[PBEsol] Mo3Ge2Si4 [I4/mmm], (110)-oriented surface, d_slab = 9.1 Å: vacuum work function = 4.31 eV
[PBEsol] SrSiO3 [Pm-3m], neutral Sr-on-Si antisite, 40-atom cell (remark: doubtful: the moment doesn't fit the electron count, so bands are partly filled on this k-mesh): total magnetic moment per cell = 1.326 μ_B, highest spin moment of any atom = 0.066 μ_B
[r²SCAN+D3(BJ)-ATM] Sr2Ga2Ge [C2/m], (001) surface, 10.5 Å film (remark: doubtful: it includes the strain energy of another functional's geometry): surface energy per unit area = 0.79 J/m^2
[N12] Ru2PO5 [I41/amd] (remark: doubtful: it includes the strain energy of another functional's geometry): ΔEf = -1.27 eV/atom
[r2SCAN] CsBr2F [P4/mmm] (remark: doubtful): harmonic average of the effective mass of holes over crystal directions = 1.987 m_0
[PET-OMat-S (machine-learned potential)] Hf2Zr2Nb3N7 [C2/m] (remark: without LO-TO splitting): highest-frequency Γ mode without LO–TO splitting = 579 cm-1
[rVV10] C [R-3m], silicon substitutional (Si_C) (site 1 of 2), 1 out of 64 (remark: doubtful): ΔE_sub = 4.00 eV
[r2SCAN] MgIrP [Pnma], (100)-oriented surface, d_slab = 6.4 Å: vacuum work function = 4.37 eV
[HSE06] Cd5ZnSTe5 [P3m1]: calculated width of the largest electronic gap close to EF = 1.163 eV, calculated gap between the highest occupied and lowest unoccupied levels = 1.163 eV
[rVV10] HfTeSe4 [C2/m]: cell volume per atom = 27.4 A^3/atom
[r2SCAN] Hf2Ta3Nb2C7 [R-3m], zirconium substitutional on tantalum (Zr_Ta) (site 1 of 2), 16.7% Zr doping: a-axis length = 3.203 Å, c-axis length = 54.97 Å, mean dopant–neighbour distance over the 6 closest atoms = 2.321 Å, relative change in volume per atom = 1.101 %
[MS2] Ni15SiAl16 [Fm-3m]: DOS within ~0.4 eV of EF = 0.365 states/eV per atom
[r2SCAN] WAl [P4/nmm]: a-axis length = 3.246 Å, c-axis length = 5.826 Å, volumetric mass density = 11.41 g/cm3, average nearest-neighbor distance ⟨dNN⟩ = 2.692 Å, shortest interatomic contact = 2.671 Å
[PBEsol] Hf2Ni4ZnAl [P-3m1], (11-20)-oriented surface, d_slab = 10.1 Å: vacuum work function = 4.48 eV
[r2SCAN] Ni2PtF8 [C2/m], (001)-oriented surface, d_slab = 12.5 Å (remark: not the ground state): ionization potential = 7.42 eV
[r2SCAN] Co2PtAl3, (110) slab, thickness ≈ 8 Å, indices referred to the ordered cell, Ga substituted for the outermost Al: DOS within ~0.2 eV of EF = 0.409 states/eV per atom, spin polarization P close to the Fermi level = -29.34 %, highest spin moment of any atom = 1.222 μ_B
[PBEsol+DMFT] HfNbS2Te2 [Cm]: largest persistent d-electron local moment in the paramagnet = 0.259 μ_B, largest unscreened (instantaneous) d-shell local moment = 1.738 μ_B, mass enhancement m*/m = 1.140
[HSE06] NbW3Se5Te3 [P1]: DOS within ~0.4 eV of EF = 0.318 states/eV per atom
[PBEsol] Rh8Ni [I4/mmm], (110) surface, 5.6 Å film: vacuum work function = 5.12 eV
[PBEsol] SrIn2I4 [C2/m], (100)-oriented surface, d_slab = 12.2 Å: ionization potential = 5.59 eV
[HSE12s] LaNiO6I [P312]: highest spin moment of any atom = 1.798 μ_B
[HISS] RbCaBrI2 [P21/m], selenium substitutional on bromine (Se_Br), 1 out of 6: calculated width of the largest electronic gap close to EF = 2.352 eV, calculated gap between the highest occupied and lowest unoccupied levels = 2.210 eV, total magnetic moment per cell = 1 μ_B
[optB86b-vdW] TiSe2 [Fd-3m], (001) surface, 12.6 Å film (remark: doubtful: it includes the strain energy of another functional's geometry): surface energy per unit area = 0.56 J/m^2
[HSE06] LaBiIn2O6 [Pmn21]: ΔEf = -2.01 eV/atom